First-principles data

Calculations on Se_N (site 2 of 3) in alpha-triphosphorus pentanitride (C2/c, no. 15) (on 1 of 20 sublattice sites) with r2SCAN+D3(BJ) yield a net spin moment of the cell of 1 μB and a largest spin moment on one atom of 0.097 μB. With optPBE-vdW, we obtain for Nb_Si in CdI2-type silicon disulfide (on 1 of 9 sublattice sites) a net spin moment of the cell of 0.994 μB and a largest spin moment on one atom of 0.477 μB. With DFT (PBEsol), we obtain for Pt_Ag in AgCN4H4 (P-1, no. 2) (on 1 of 4 sublattice sites) a net spin moment of the cell of 1 μB and a largest spin moment on one atom of 0.557 μB. With HSE12s, we obtain for S substituting for I in TlBr2I (P63/mmc) (1 in 8) a net spin moment of the cell of 1 μB and a largest spin moment on one atom of 0.522 μB. Calculations on Hf_Y (8-fold site) in O7 Sb1 Y3 (Cmcm, no. 63) (on 1 of 12 sublattice sites) with HSE06 hybrid DFT (remark: doubtful: two programs disagree under PBEsol) yield a net spin moment of the cell of 1 μB. Calculations on In_Zr in Br2 Cl4 Rb2 Zr1 (I4/m, no. 87) (on 1 of 4 sublattice sites) with SCAN0 (remark: doubtful) yield a net spin moment of the cell of 1 μB. With SCAN+rVV10, we obtain for Nb_Bi in rhombohedral Ba2BiTaO6 (on 1 of 4 sublattice sites) a net spin moment of the cell of 1.999 μB and a largest spin moment on one atom of 1.335 μB. With r2SCAN+rVV10, we obtain for Cl_F in Ca1 Cs2 F6 Mn1 (Fm-3m, no. 225) (on 1 of 18 sublattice sites) a net spin moment of the cell of 15 μB and a largest spin moment on one atom of 4.455 μB. Calculations on Cl_S (site 7 of 9) in Hf3 S9 Se1 Zr2 (P3m1, no. 156) (on 1 of 27 sublattice sites) with DFT (PBEsol) (remark: doubtful) yield a net spin moment of the cell of 0.000 μB and a largest spin moment on one atom of 0.000 μB. Calculations on Cu_Zn in Cd3 S3 Se1 Zn1 (Cm, no. 8) (on 1 of 4 sublattice sites) with BEEF-vdW (remark: doubtful: the moment doesn't fit the electron count, so bands are partly filled on this k-mesh) yield a net spin moment of the cell of 0.571 μB and a largest spin moment on one atom of 0.184 μB. With DFT (PBEsol), we obtain for V_Ba^× (6-fold site) in Ba4 Bi1 I5 (Immm, no. 71) (30-atom supercell) a net spin moment of the cell of 2 μB and a largest spin moment on one atom of 0.502 μB. Calculations on N_O (next to 1 Fe and 3 Ti) in ferrous pseudobrookite (iron dititanate) (on 1 of 30 sublattice sites) with DFT (PBEsol) yield a net spin moment of the cell of 25 μB and a largest spin moment on one atom of 3.501 μB. Calculations on F_i^× in Cr1 F6 Mg1 (P312, no. 149) (24-atom supercell) with r2SCAN meta-GGA yield a net spin moment of the cell of 5 μB and a largest spin moment on one atom of 1.712 μB. With r2SCAN meta-GGA, we obtain for a neutral Al vacancy (site 1 of 3) in In4GaAl3P8 (Pm) (32-atom cell) (remark: doubtful: the moment doesn't fit the electron count, so bands are partly filled on this k-mesh) a net spin moment of the cell of 1.556 μB and a largest spin moment on one atom of 0.338 μB. With HSE03, we obtain for V_Co^× in double perovskite Sr2CoOsO6 (I4/m, no. 87) (40-atom supercell) a net spin moment of the cell of 17 μB and a largest spin moment on one atom of 3.140 μB. With DFT (PBEsol), we obtain for a neutral H interstitial in B-Ta2O5 (C2/c) (28-atom cell) (remark: doubtful: the moment doesn't fit the electron count, so bands are partly filled on this k-mesh) a net spin moment of the cell of 0.636 μB and a largest spin moment on one atom of 0.061 μB. With r2SCAN meta-GGA, we obtain for P_Se (site 1 of 2) in cadmium selenide (Pmmn, no. 59) (on 1 of 12 sublattice sites) (remark: doubtful) a net spin moment of the cell of 0.371 μB and a largest spin moment on one atom of 0.095 μB. Calculations on Rh_Sn in strontium stannate (Imma, no. 74) (dopant: Rh, 25%) with PBEsol+SOC yield a net spin moment of the cell of 0.939 μB, a largest spin moment on one atom of 0.527 μB and a largest orbital moment on one atom, in size of 0.127 μB. With r2SCAN meta-GGA, we obtain for Hg_In (site 1 of 4) in Al3 As6 In4 P1 (R3m, no. 160) (on 1 of 12 sublattice sites) (remark: doubtful) a net spin moment of the cell of 0.360 μB and a largest spin moment on one atom of 0.048 μB. With DFT (PBEsol), we obtain for V_Ga^× in Co1 Ga1 Mn1 Nb1 (F-43m, no. 216) (32-atom supercell) (remark: doubtful) a net spin moment of the cell of 1.03 μB and a largest spin moment on one atom of 0.172 μB. Calculations on Mg_In^× (site 1 of 2) in In2 Mg3 O8 Sn1 (Cm, no. 8) (28-atom supercell) with optB86b-vdW yield a net spin moment of the cell of 0.999 μB and a largest spin moment on one atom of 0.147 μB. Calculations on V_Sb^× in O6 Sb1 Sc1 Zn2 (R3, no. 146) (40-atom supercell) with SOGGA yield a net spin moment of the cell of 4.999 μB and a largest spin moment on one atom of 0.413 μB. Calculations on Zn_Pd (site 3 of 3) in Co4 Ni3 Pd3 (P3m1, no. 156) (dopant: Zn, 11.1%) with r2SCAN meta-GGA (remark: doubtful: differences from other cells or methods may come from unequal k-meshes, smearings or other settings) yield a net spin moment of the cell of 31.9 μB. Calculations on O_F in Cs2 F6 Na1 Tl1 (Fm-3m, no. 225) (dopant: O, 16.7%) with r2SCAN meta-GGA yield a net spin moment of the cell of 1 μB and a largest spin moment on one atom of 0.938 μB. Calculations on V_La^× (site 2 of 2) in La2 Na1 O6 Ta1 (R3, no. 146) (30-atom supercell) with DFT (PBEsol) yield a net spin moment of the cell of 3 μB and a largest spin moment on one atom of 0.356 μB. With r2SCAN+rVV10, we obtain for V_W^× (site 2 of 3) in Mo1 Se1 Te7 W3 (P3m1, no. 156) (36-atom supercell) (remark: doubtful) a net spin moment of the cell of 0.459 μB and a largest spin moment on one atom of 0.136 μB. Calculations on Au_Pb (site 3 of 3) in Hf2 O9 Pb3 Sn1 (P3m1, no. 156) (on 1 of 9 sublattice sites) with DFT (PBEsol) yield a net spin moment of the cell of 1 μB and a largest spin moment on one atom of 0.344 μB. With r2SCAN meta-GGA, we obtain for Nb_V (site 2 of 3) in Ba5 O14 V5 (P-3m1, no. 164) (on 1 of 5 sublattice sites) a net spin moment of the cell of 5 μB and a largest spin moment on one atom of 1.699 μB. With r2SCAN meta-GGA, we obtain for Pb_Tl (6-fold site) in thallium(I) molybdate (C2, no. 5) (on 1 of 8 sublattice sites) a net spin moment of the cell of 1 μB and a largest spin moment on one atom of 0.143 μB. With TASK, we obtain for V_Bi^× (site 1 of 2) in barium bismuthate (R3, no. 146) (30-atom supercell) (remark: doubtful: the moment doesn't fit the electron count, so bands are partly filled on this k-mesh) a net spin moment of the cell of 1.873 μB and a largest spin moment on one atom of 0.629 μB. With GAM, we obtain for P_Mg in antifluorite magnesium germanide (on 1 of 16 sublattice sites) (remark: doubtful) a net spin moment of the cell of 0.333 μB and a largest spin moment on one atom of 0.009 μB. With r2SCAN meta-GGA, we obtain for Si substituting for O (6-fold site) in hexagonal La2O3 (P-3m1) (11.1% Si) a net spin moment of the cell of 2 μB.